First-principles data

When an MFM capacitor at V = 0 (film: Pca21 ZrO₂ (111), both electrodes: Ru (0001)) (8-cation-layer monodomain film, sharp interfaces, hcp Ru electrodes strained to the film lattice, P referenced to cubic fluorite) is calculated with PBEsol with a finer k-mesh on r2SCAN+rVV10 geometries (remark: the same calculation in HSE06 missed its lab check), the electron barrier (interface that the polarization points away from) is 1.38 eV, the electron barrier (interface that the polarization points toward) is 1.60 eV, the hole barrier (interface that the polarization points away from) is 2.44 eV and the hole barrier (interface that the polarization points toward) is 2.21 eV. We ran r²SCAN on vacancy-mediated Ir diffusion in hexagonal tantalum disilicide (space group P6₂22) (replacing tantalum, with a tantalum-site vacancy as its partner) and found that its Bader charge of Ir (in the lowest state) is -1.27 e, its magnetic moment of Ir (in the lowest state) is 0 μB, its relaxation volume (in the lowest state) is -8.9 Å³, its shortest Ir-Si distance (in the lowest state) is 2.53 Å and its shortest Ir-Ta distance (in the lowest state) is 3.19 Å. We ran RPBE//r2SCAN+rVV10 on the reaction Ga(CH3)3(g) + H* → Ga(CH3)2* + CH4(g) (exchange with a surface group; the molecule's C atom bonds to the surface group's H atom, and the rest of the molecule stays on the surface) at a surface N adatom on H-covered GaN(0001) surface with (2×2) periodicity and N adatoms (surface supercell of 1.05 nm²) (remark: not checked against measurements) and found that its adsorption energy before reaction (negative if bound) is 0.48 eV. We ran PBEsol on HSE06 geometries on Na on In's site in zinc-blende InP (space group F-43m) (charge -1, spin 1/2, about C3v symmetry, nucleus: In with 4 P at 2.55 to 2.56 Å, 4.52 Å from the atom with the most spin, mean of 3 alike) and found that its net spin on the atom (in its Voronoi cell) is -0.001 electrons. When Co_Sc at the Σ11 (113)[11̄0] STGB in L1₂ Al₃Sc (solute coverage 0.9 atoms/nm²) is calculated with PBEsol + Landauer transport (remark: the same calculation in r2SCAN missed its lab check on pure metals' clean boundaries; the functionals differ widely on the added resistance; what a magnetic solute adds depends strongly on the functional; the functionals differ on the solute's moment; may not be converged; its magnetic state is unsure), the specific resistance of one spin channel alone (spin up) is 3.42 fΩ m² and the specific resistance of one spin channel alone (spin down) is 3.42 fΩ m². We ran HSE06 on r2SCAN geometries on an O atom (bonded to 2 In, 1 Ga and 1 Zn; 3.61 Å from the defect) at an O vacancy with one H 4.2 Å away (charge -1; as H on metal; the missing O was bonded to 2 In and 2 Ga; the metals nearest to the vacant site are In at 1.6 Å, Zn at 1.8 Å, Ga at 1.9 Å, Ga at 3.1 Å and Ga at 3.6 Å) in amorphous InGaZnO_x (In/Ga/Zn molar ratio 2/3/1) (remark: such values missed their lab check; a learned potential made the glass; it may ionize in a larger cell; metals trap two of the electrons, and in HSE06 such forms are almost never as stable as charge +1) and found that its quadrupole coupling C_Q of ¹⁷O is -3.35 MHz. We ran r2SCAN+rVV10 on polar orthorhombic Hf₀.₅Zr₀.₅O₂ (space group 29) with cation-site Ba at 3.12% and compensating O vacancies on 1.56% of the O sublattice ((001) layer under equibiaxial strain of -2%, one Zr₁₆Hf₁₅BaO₆₃ special quasi-random cell, domain-wall-free switching through Pbcm with oxygen displaced across the cation layers) and found that its mean travel of the anions relative to the cations is 0.654 Å and its effective charge of an anion over its travel is -1.98 e. When an O atom (bonded to 3 Ga; 2.87 Å from the defect) at an O vacancy (charge 0; the missing O was bonded to 2 Ga and 1 Zn; nearest metals Ga at 1.6 Å, Ga at 1.6 Å, Zn at 2.3 Å, Ga at 2.9 Å and Ga at 3.2 Å) in amorphous GaZnO_x (Ga/Zn = 5/1) is calculated with r²SCAN (remark: not checked against measurements; a learned potential made the glass; with the core hole its sign may differ), the initial-state O 1s binding-energy shift (relative to its element's mean in the defect-free film) is 0.39 eV and the initial-state O 1s binding-energy shift (relative to the same atom without the defect) is -0.10 eV.